Computed values

1. Co3Al (Fm-3m, cubic): PBEsol (remark: without LO-TO splitting) top optical phonon 360 cm⁻¹
2. CaPtMnSi2 (I-4m2, tetragonal): PBEsol bulk modulus 128 GPa